Computed values

formula, symmetry, method, result
orthorhombic NbO2I, Pnma, r2SCAN, electronic permittivity 6.34
HfMnRh2, Fm-3m, r2SCAN, density 11.66 g/cm³; cohesive energy 5.95 eV/atom; states at Fermi level 0.26 per eV per atom